Q: What does r2SCAN+rVV10 shifted to the HSE06 gap give for C$_4$H$_8$Cl$_2$O (No. 15)?
A: The E$_{onset}$ (direct absorption, α = 1/μm) is 6.21 eV, the computed absorption onset relative to the band gap is 0.71 eV, the E$_{onset}$ (direct absorption, α = 10/μm) is 7.35 eV, the α at 589 nm (direct transitions only) is 0.00 per μm and the maximum theoretical PV efficiency for a 0.5-micrometer-thick absorber (direct absorption only) is 0.0 %.

Q: What does r2SCAN+rVV10 shifted to the HSE06 gap give for C$_9$H$_{14}$ClN$_3$O$_3$ (No. 4)?
A: The E$_{onset}$ (direct absorption, α = 1/μm) is 4.55 eV, the computed absorption onset relative to the band gap is 0.01 eV, the E$_{onset}$ (direct absorption, α = 10/μm) is 4.55 eV, the α at 589 nm (direct transitions only) is 0.00 per μm and the maximum theoretical PV efficiency for a 0.5-micrometer-thick absorber (direct absorption only) is 0.0 %.

Q: What does r2SCAN shifted to the HSE06 gap give for Bi$_4$O$_{11}$V$_2$ (No. 1)?
A: The E$_{onset}$ (direct absorption, α = 1/μm) is 4.14 eV, the computed absorption onset relative to the band gap is 0.05 eV, the E$_{onset}$ (direct absorption, α = 10/μm) is 4.35 eV, the α at 589 nm (direct transitions only) is 0.00 per μm and the maximum theoretical PV efficiency for a 0.5-micrometer-thick absorber (direct absorption only) is 0.0 %.

Q: What does r2SCAN shifted to the HSE06 gap give for S$_4$SrY$_2$ (No. 62)?
A: The E$_{onset}$ (direct absorption, α = 1/μm) is 3.48 eV, the computed absorption onset relative to the band gap is 0.72 eV, the E$_{onset}$ (direct absorption, α = 10/μm) is 4.05 eV, the α at 589 nm (direct transitions only) is 0.00 per μm and the maximum theoretical PV efficiency for a 0.5-micrometer-thick absorber (direct absorption only) is 1.7 %.

Task: estimate the r2SCAN+rVV10 shifted to the HSE06 gap result for LiSnCl3 (R3c).
Answer: E$_{onset}$ (direct absorption, α = 1/μm) 4.66 eV, computed absorption onset relative to the band gap 0.06 eV, E$_{onset}$ (direct absorption, α = 10/μm) 4.70 eV, α at 589 nm (direct transitions only) 0.00 per μm and maximum theoretical PV efficiency for a 0.5-micrometer-thick absorber (direct absorption only) 0.0 %

Q: What does r2SCAN+U+rVV10 shifted to the HSE06 gap give for Al2VCl8 (C2/c)?
A: The E$_{onset}$ (direct absorption, α = 1/μm) is 5.55 eV, the computed absorption onset relative to the band gap is 0.94 eV, the E$_{onset}$ (direct absorption, α = 10/μm) is 6.54 eV, the α at 589 nm (direct transitions only) is 0.00 per μm and the maximum theoretical PV efficiency for a 0.5-micrometer-thick absorber (direct absorption only) is 0.0 %.

Q: What does r2SCAN shifted to the HSE06 gap give for Li$_2$MgO$_8$P$_2$Ra (No. 147)?
A: The E$_{onset}$ (direct absorption, α = 1/μm) is 8.21 eV, the computed absorption onset relative to the band gap is 1.06 eV, the E$_{onset}$ (direct absorption, α = 10/μm) is 8.60 eV, the α at 589 nm (direct transitions only) is 0.00 per μm and the maximum theoretical PV efficiency for a 0.5-micrometer-thick absorber (direct absorption only) is 0.0 %.

Task: estimate the r2SCAN shifted to the HSE06 gap result for Ac$_2$F$_4$S (No. 166).
Answer: E$_{onset}$ (direct absorption, α = 1/μm) 5.31 eV, computed absorption onset relative to the band gap 0.02 eV, E$_{onset}$ (direct absorption, α = 10/μm) 5.77 eV, α at 589 nm (direct transitions only) 0.00 per μm and maximum theoretical PV efficiency for a 0.5-micrometer-thick absorber (direct absorption only) 0.0 %

Task: estimate the r2SCAN+rVV10 shifted to the HSE06 gap result for C$_8$H$_8$Br$_2$CoN$_2$S$_2$ (No. 15).
Answer: E$_{onset}$ (direct absorption, α = 1/μm) 2.97 eV, computed absorption onset relative to the band gap 0.03 eV, E$_{onset}$ (direct absorption, α = 10/μm) 2.99 eV, α at 589 nm (direct transitions only) 0.00 per μm and maximum theoretical PV efficiency for a 0.5-micrometer-thick absorber (direct absorption only) 4.1 %

Task: estimate the r2SCAN shifted to the HSE06 gap result for GdO$_9$Sb$_3$ (No. 11).
Answer: E$_{onset}$ (direct absorption, α = 1/μm) 3.75 eV, computed absorption onset relative to the band gap 0.42 eV, E$_{onset}$ (direct absorption, α = 10/μm) 4.72 eV, α at 589 nm (direct transitions only) 0.00 per μm and maximum theoretical PV efficiency for a 0.5-micrometer-thick absorber (direct absorption only) 0.4 %

Q: What does r2SCAN+rVV10 shifted to the HSE06 gap give for C$_{16}$H$_{12}$Br$_2$CuN$_4$ (No. 2)?
A: The E$_{onset}$ (direct absorption, α = 1/μm) is 2.80 eV, the computed absorption onset relative to the band gap is 0.00 eV, the E$_{onset}$ (direct absorption, α = 10/μm) is 4.30 eV, the α at 589 nm (direct transitions only) is 0.00 per μm and the maximum theoretical PV efficiency for a 0.5-micrometer-thick absorber (direct absorption only) is 4.4 %.

Q: What does r2SCAN+rVV10 shifted to the HSE06 gap give for C$_{15}$H$_{17}$F$_2$NO (No. 2)?
A: The E$_{onset}$ (direct absorption, α = 1/μm) is 4.85 eV, the computed absorption onset relative to the band gap is 0.23 eV, the E$_{onset}$ (direct absorption, α = 10/μm) is 5.75 eV, the α at 589 nm (direct transitions only) is 0.00 per μm and the maximum theoretical PV efficiency for a 0.5-micrometer-thick absorber (direct absorption only) is 0.0 %.